Computed values

| Compound | Symmetry | System | Theory | Remark | Result |
|---|---|---|---|---|---|
| ScNbO4 (scandium niobium oxide) | I41/a | - | DFT-r2SCAN | - | electron band mass 1.84 m₀ |
| ordered BaGa0.5Al3.5 | P-4m2 | - | DFT-PBEsol | - | bulk modulus B 56 GPa |
| BaSb2O6 | P4/mmm | - | DFT-PBEsol | - | electronic density of states near the Fermi level (within about 0.2 eV) 0.255 states/eV per atom |
| Mo-Rh-Pt compound Mo4Rh3Pt | Cmm2 | - | DFT-r2SCAN | - | total EPC strength λ 0.433; electron mean free path (EMFP) at room temperature 7.607 nm |
| Ta4TiN5 (tantalum titanium nitride) | P-6m2 | - | OFR2 | - | atomic volume 10.6 Å³/atom |
| TlSbS3 | Cmc21 | - | vdW-DF3-opt2 | - | atomic volume 24.3 Å³/atom |
| RbK2ScBr6 (rubidium potassium scandium bromide) | R3 | - | DFT-r2SCAN | - | static relative permittivity 5.8 |
| K2MgSiS4 | I-42m | - | DFT-r2SCAN | - | softest optical mode frequency at q = 0 (negative if unstable) 85.65 cm^-1 |
| La-Zr-Co-Pb compound LaZrCo2Pb2 | P-3m1 | - | DFT (LDA) | - | calculated band gap 0.00 eV |
| BaSrIn4O8 (barium strontium indium oxide) | Pm | - | HISS+SOC | - | atomic volume 14.9 Å³/atom |
| SnY6GeC2 | Fm-3m | - | DFT (LDA) | without LO-TO splitting | highest phonon wavenumber at q = 0 (without LO–TO splitting) 512 cm^-1 |
| Zn3Se2Te | C222 | - | PET-OMAD-S+D3(BJ) (machine-learned potential) | - | Hill shear modulus 26.43 GPa; E_VRH 69.51 GPa; VRH Poisson's ratio 0.315; longitudinal acoustic velocity (polycrystalline average) 4.141 km s⁻¹; polycrystalline transverse sound velocity 2.152 km s⁻¹; Debye temperature from elastic constants 250.8 K |
| Pt-Au-Zn-Hg compound Pt3Au6Zn2Hg | Cmm2 | - | DFT-PBEsol | - | electronic density of states near the Fermi level (within about 0.4 eV) 0.310 states/eV per atom; Hill shear modulus 34.98 GPa; E_VRH 98.34 GPa; max. Γ phonon freq. (computed cell) 181.2 cm^-1; ΔH_mix relative to PtAu2Zn (P4mm) and PtAu2Hg (P4mm) 17.18 meV/atom; VRH Poisson's ratio 0.406 |
| HfTiZrSn | P4mm | - | DFT (LDA) | doubtful: it includes the strain energy of another functional's geometry | formation energy -0.24 eV per atom |
| Al2S2Se | Imm2 | - | PBEsol+D3(BJ) | - | electron band mass 0.40 m₀ |
| Ni4AuSn3 | P4/mmm | on the lattice of Ni4AuGa3 | DFT-r2SCAN | - | calculated band gap 0.00 eV |
| Au-Sc compound Au4Sc | I4/m | - | DFT-r2SCAN | - | electronic density of states near the Fermi level (within about 0.2 eV) 0.266 states/eV per atom; direction-averaged Drude plasma frequency 4.768 eV; ab-plane unscreened plasma frequency 4.786 eV; c-axis Drude plasma frequency 4.731 eV; ⟨ρλ⟩ (orientational average) 16.22 10⁻¹⁶ Ω m²; (ρλ)_ab 16.54 10⁻¹⁶ Ω m² |
| Cu2VTe4 (copper vanadium telluride) | P-42m | - | optB88-vdW | - | electronic density of states near the Fermi level (within about 0.4 eV) 0.661 states/eV per atom |
| Sc-Ni-Bi compound Sc2NiBi | Amm2 | - | DFT-PBEsol | - | formation energy -0.48 eV per atom |
| MgCdZnO3 (magnesium cadmium zinc oxide) | Cm | - | DFT-PBEsol | - | softest optical mode frequency at q = 0 (negative if unstable) 86.17 cm^-1 |
| In3P2As | I-4m2 | - | DFT-PBEsol | - | formation energy -0.20 eV per atom |
| CaHg2Sb2 (calcium mercury antimonide) | P-3m1 | - | DFT-PBEsol | - | formation energy -0.33 eV per atom |
| Nb-Ru compound Nb2Ru | I4/mmm | - | DFT-PBEsol | - | atomic volume 16.2 Å³/atom |
| Co-Ni-Ga compound CoNiGa2 | P4/mmm | - | PBEsol+DMFT | - | largest long-lived d-shell local moment in the paramagnetic state 0.385 Bohr magnetons; largest equal-time local magnetic moment of any d shell 1.403 Bohr magnetons; effective mass enhancement 1.556 |
| Sr-Mn-Sn compound SrMn2Sn2 | I4/mmm | - | DFT (LDA) | - | atomic volume 22.0 Å³/atom |
| RhBiS (rhodium bismuth sulfide) | P213 | - | PET-OMAD-S (machine-learned potential) | - | Hill shear modulus 62.25 GPa; E_VRH 160.3 GPa; elastic constant C11 229.3 GPa; elastic constant C12 73.92 GPa; elastic constant C44 53.66 GPa; VRH Poisson's ratio 0.287 |
| MoFeCoPb | F-43m | - | PET-OMat-S (machine-learned potential) | - | Hill shear modulus 31.07 GPa; E_VRH 87.02 GPa; elastic constant C11 165.0 GPa; elastic constant C12 135.9 GPa; elastic constant C44 51.36 GPa; VRH Poisson's ratio 0.400 |
| Pd8Te (palladium telluride) | I4/mmm | ε = +2% along [001], all other strain components zero | optB88-vdW | - | electronic density of states near the Fermi level (within about 0.2 eV) 1.076 states/eV per atom |
| Sr-Ag-Mg compound Sr2AgMg | Amm2 | - | DFT-PBEsol | without LO-TO splitting | highest phonon wavenumber at q = 0 (without LO–TO splitting) 210 cm^-1 |
| CuAuAg4 | C2/m | - | HISS | - | atomic volume 16.8 Å³/atom |
| Rh-Pt-Ga compound Rh3PtGa2 | P2/m | - | DFT-HSE06 | - | Debye temperature from elastic constants 357.7 K |
| MgNbPt2 | P4/mmm | - | DFT-PBEsol | - | Debye temperature from elastic constants 354.9 K |